Calculated properties

[r2SCAN meta-GGA] triclinic Cs₂Se₂O₇ (space group P1), (010) slab: surface energy = 0.12 J m-2
[r2SCAN meta-GGA] trigonal Ta₂₇Os₁₈C₂₆ (space group P3): net magnetic moment μ = 0.00 μB per atom
[r2SCAN meta-GGA] rhombohedral boron subphosphide (space group R3̄m), (011̄5) slab (remark: may be polar): surface energy = 3.37 J m-2
[r2SCAN+rVV10] monoclinic WNi₃P₄ (space group P2₁/c): density = 7.82 g/cm^3, formation energy with respect to competing phases = 44 meV per atom, atomization energy per atom = 5.13 eV/atom, total density of states (TDOS) at E_F = 0.29 per eV per atom
[spin-polarised G₀W₀@HSE06] monoclinic Ca₃NbO₆ (space group P2₁), start: HSE06: energy of the lowest unoccupied d state relative to the CBM (G0W0 on HSE06) = 3.40 eV
[r2SCAN meta-GGA] Cu6In (space group P63/m): net magnetic moment μ = 0.00 μB per atom
[r2SCAN meta-GGA] orthorhombic Mg₂NbN₃ (space group Amm2): net magnetic moment μ = 0.00 μB per atom
[r2SCAN+rVV10] rhombohedral Ag₂TeO₂ (space group R3̄m): calculated direct gap E_g^dir = 1.56 eV
[r2SCAN+rVV10] tetragonal ScIn₃S₆ (space group P4̄m2): density = 4.14 g/cm^3, formation energy with respect to competing phases = 12 meV per atom, atomization energy per atom = 4.18 eV/atom
[r2SCAN meta-GGA] tetragonal TiNi₆Si (space group P4/mmm): density = 8.16 g/cm^3, formation energy with respect to competing phases = 6 meV per atom, atomization energy per atom = 5.10 eV/atom, total density of states (TDOS) at E_F = 0.31 per eV per atom
[r2SCAN+rVV10] trigonal In₁₃P₁₁S₃ (space group P3), (123̄0) slab (remark: may be polar): surface energy = 0.76 J m-2
[r2SCAN+rVV10] TlZr3F13 (space group P-3m1): ΔH_f = -3.81 eV/atom
[r2SCAN+U+rVV10] WSeF2 (space group P4/mbm): density = 6.53 g/cm^3, formation energy with respect to competing phases = 226 meV per atom, total density of states (TDOS) at E_F = 0.17 per eV per atom
[PBEsol+DMFT at 600 K with a fixed double counting, paramagnetic] rhombohedral Ti₅Mn₄ (space group R3̄), double counting: fixed, bands: pbesol, kelvin: 600: E_g (DMFT, paramagnetic) = 0.0 eV, mass enhancement m*/m from DFT+DMFT = 1.50, electronic specific heat coefficient γ per formula unit from dynamical mean-field theory = 48.1 mJ/(mol K²), largest long-lived local moment along one axis in paramagnetic DMFT = 0.80 Bohr magnetons, largest instantaneous local magnetic moment along one axis from DMFT = 2.15 Bohr magnetons
[r2SCAN+rVV10] orthorhombic HfSnO₄ (space group Pca2₁): net magnetic moment μ = 0.00 μB per atom
[r2SCAN meta-GGA] monoclinic indium(III) oxide (space group C2/m), NSP calculation: ΔH_f = -1.76 eV/atom [measured: In2O3 (Ia-3): formation enthalpy -221.5 kcal/mol (298 K)]
[r2SCAN+rVV10 with independent particles and HSE06's gap, where absorption reaches 1 per μm] trigonal Tl₂TeO₆ (space group P321), gap: HSE06, wavelength: 589, thickness: 500 (remark: 0.76 eV above the gap): photon energy at which the absorption coefficient reaches 1 μm⁻¹ = 1.81 eV
[r2SCAN meta-GGA] cubic NbAl₁₂ (space group Im3̄): Allen-Dynes logarithmic average frequency ω_ln calculated with the r2SCAN functional = 21.0 meV, defect-free London length λ_L with the r2SCAN functional = 73 nm, intrinsic coherence length ξ_0 from r²SCAN = 36 nm, spread of SC gap Δ(k) over the FS, r2SCAN = 26 %, λ_ep⟨(ħω)²⟩ with the r²SCAN functional = 515 meV²
[r2SCAN meta-GGA] orthorhombic SrMg₂O₃ (space group Cmc2₁): ΔH_f = -2.85 eV/atom
[r2SCAN meta-GGA] orthorhombic Ga₂HfTaN₅ (space group Pca2₁): V/N = 11.5 Å^3/atom
[r2SCAN meta-GGA] trigonal V₄CrRh (space group P3m1): calculated E_g = 0.00 eV
[r2SCAN meta-GGA] tetragonal zinc silicon phosphide (space group P4̄m2): density = 3.42 g/cm^3, formation energy with respect to competing phases = 48 meV per atom, atomization energy per atom = 3.59 eV/atom [measured: ZnSiP2 (I-42d): density 3.39 g/cm³ (X-ray)]
[r2SCAN meta-GGA] orthorhombic TiMoMn₂Si₂ (space group Pmc2₁): net magnetic moment μ = 0.69 μB per atom
[HSE06 hybrid DFT] tetragonal Zn₉Be₂Mn₂As₂Te₁₀ (space group P4̄m2): calculated direct gap E_g^dir = 1.45 eV, calculated band gap including spin-orbit coupling = 1.39 eV